formula; space group; case; method; average nearest-neighbor distance [angstrom]; slab thickness d between the centres of the outermost atoms [angstrom]; shortest interatomic distance [angstrom]
AuCaIn2(110) slab; #63; 8.4 Å slab; r²SCAN; 2.841; 7.391; 2.759